Simulation summary

HCO adsorbed on the (0001) surface of Ru precovered with 1.9 chd per nm² (1.59 nm² cell, chd: 1,3-cyclohexadiene) was studied in optB88-vdW//rev-vdW-DF2 (remark: the same calculation in rev-vdW-DF2 missed its lab check on clean surfaces; an adsorbed state may be short-lived), where its formation energy (against CH4(g), H2O(g) and H2(g)) equals 1.08 eV. Within r2SCAN+rVV10//rev-vdW-DF2, CH3O adsorbed on Rh(211) precovered with 9.4 CO per nm² (1.07 nm² cell) (remark: the same calculation in rev-vdW-DF2 missed its lab check on clean surfaces; the slab's lower magnetic state isn't used) is found to have a formation energy (against CH4(g), H2O(g) and H2(g)) of 0.95 eV and a change in adsorption energy from the clean surface (positive if weaker) of 0.57 eV. CH3CHOH adsorbed on Ir(111) precovered with 7.8 CO per nm² (1.03 nm² cell) was studied in rev-vdW-DF2 (remark: this method missed its lab check on clean surfaces; the layer rearranges into a higher form than its reference, and a lower one may exist), where its formation energy (against CH4(g), H2O(g) and H2(g)) equals 1.66 eV and its change in adsorption energy from the clean surface (positive if weaker) equals 0.53 eV. Within HISS, an Al vacancy near the interface of Al2O3 on Al0.25Ga0.75N(0001) (0.8 Å into the Al0.25Ga0.75N from interface 1, the Ga face, (0001), of Al0.25Ga0.75N against Al2O3, at a site bonded to 3 N + 1 O, Fermi level at the VBM of Al0.25Ga0.75N, against fcc Al) (remark: one site in one model; the defect moves or rebonds away from this site; includes a wider rearrangement of the stack; not converged with the cell's size; a hybrid's energy for a metal is a doubtful reference; not checked against measurements) is found to have a formation energy (charge +4) of 2.35 eV and a formation energy (charge +3) of 3.19 eV. Within optB88-vdW//rev-vdW-DF2, atomic H adsorbed on Mo(321) precovered with 5.4 Si per nm² (1.11 nm² cell) (remark: the same calculation in rev-vdW-DF2 missed its lab check on clean surfaces) is found to have a formation energy (against H2(g)) of -0.61 eV and a change in adsorption energy from the clean surface (positive if weaker) of 0.14 eV. SiH3SiHSiH3 adsorbed on Si-terminated IrSi(011) (axes b < a < c) precovered with 2.5 CH2CHCH2 per nm² (1.57 nm² cell) was studied in rev-vdW-DF2 (remark: this method missed its lab check on clean surfaces; the layer rearranges into a higher form than its reference, and a lower one may exist; an adsorbate has partly split), where its formation energy (against SiH4(g) and H2(g)) equals -1.11 eV. Within DFT (r2SCAN), oxygen interstitial defect in amorphous In-Ga-Zn oxide of metal composition In:Ga:Zn = 3:1:1 (at a site where it rests at charge 0 as a peroxide ion, with O bonded to Zn at 1.97 Å, Ga at 2.04 Å, and O bonded to In at 2.09 Å, In at 2.19 Å, Fermi level at the conduction band minimum, against ½O2) (remark: a learned potential made the glass; not checked against measurements, and a related check on crystals missed; a single hole may be bound too weakly; one site in one model; includes a lasting rearrangement of the glass) is found to have a formation energy (charge -1) of 0.64 eV. Within HISS, O_i near the a-HfO₂/a-InGa₃Zn₂O₈ interface (0.0 Å into the amorphous HfO2 from interface 2, bonded to 2 O at charge +2, bonded to 2 Hf + 1 In + 1 Zn at charge -2, Fermi level at the VBM of amorphous InGa3Zn2O8, against O2 molecules) (remark: one site in one model; includes a wider rearrangement of the stack; the defect moves or rebonds away from this site; not converged with the cell's size; not checked against measurements) is found to have a formation energy (charge -1) of 3.03 eV and a formation energy (charge -2) of 5.10 eV. Within optB88-vdW//rev-vdW-DF2, AlH(CH3) adsorbed on Al/Ir-terminated IrAl(110) precovered with 15.6 Ir per nm² (1.02 nm² cell) (remark: the same calculation in rev-vdW-DF2 missed its lab check on clean surfaces; a bond is so stretched that an adsorbate may be little more than its pieces; an adsorbed state may be short-lived) is found to have a formation energy (against Al(s) and CH4(g)) of -2.40 eV and a change in adsorption energy from the clean surface (positive if weaker) of -0.55 eV. Within RPBE//rev-vdW-DF2, EtCp adsorbed on Ni/Si-terminated NiSi(111) precovered with 1.3 (EtCp) per nm² (surface cell area 1.54 nm²) (remark: the same calculation in rev-vdW-DF2 missed its lab check on clean surfaces) is found to have a formation energy (against CH4(g) and H2(g)) of 7.56 eV. adsorbed AlI₂ on Al-terminated Ni₂Al₃(10-11) was studied in RPBE//rev-vdW-DF2 (remark: the same calculation in rev-vdW-DF2 missed its lab check; some starts fell apart, so it may be short-lived), where its formation energy (against Al(s), HI(g) and H2(g)) equals -2.97 eV. RhCl₂ on Al/Rh-terminated RhAl(110) with 4.9 preadsorbed I atoms/nm² (surface cell area 1.01 nm²) was studied in rev-vdW-DF2 (remark: this method missed its lab check on clean surfaces), where its formation energy (against Rh(s), HCl(g) and H2(g)) equals -0.68 eV and its change in adsorption energy from the clean surface (positive if weaker) equals 0.96 eV. Within RPBE//rev-vdW-DF2, adsorbed atomic H on Al/Sc-terminated, (111)-oriented Al₃Sc predosed with Br to a coverage of 8.6 × 10¹⁴ atoms/cm² (surface cell area 1.16 nm²) (remark: the same calculation in rev-vdW-DF2 missed its lab check on clean surfaces) is found to have a formation energy (against H2(g)) of -0.09 eV and a change in adsorption energy from the clean surface (positive if weaker) of 0.21 eV. a Ge monovacancy in the vicinity of the Si₀.₅Ge₀.₅(001)/SiO₂ interface with Si₀.₅Ge₀.₅ epitaxially strained to Si (9.1 Å into the Si₀.₅Ge₀.₅ from interface 2, site bonded to 2 Ge + 2 Si, E_F at the Si₀.₅Ge₀.₅ VBM, vs. Ge) was studied in hybrid DFT (HSE06) (remark: one site in one model; not converged with the cell's size; not checked against measurements), where its formation energy (charge -1) equals 3.60 eV. Within optB88-vdW//rev-vdW-DF2, SiH3SiH2 adsorbed on Ru/Si-terminated CsCl-type RuSi(110) precovered with 16.5 Ru per nm² (surface cell area 0.97 nm²) (remark: the same calculation in rev-vdW-DF2 missed its lab check on clean surfaces; the program warned about an electronic state; an adsorbed state may be short-lived) is found to have a formation energy (against SiH4(g) and H2(g)) of -2.21 eV. interstitial H in amorphous Sn-Zn-O with an Sn/Zn atomic ratio of 1/2 (mean over sites, E_F = E_CBM, vs. ½H₂) was studied in HISS (remark: a learned potential made the glass; not checked against measurements; some of its traps are shallow in r2SCAN, and may ionise in a larger cell), where its formation energy (charge -1) equals 0.03 eV and its formation energy (charge -1, counting only the hydride at -1) equals 0.64 eV.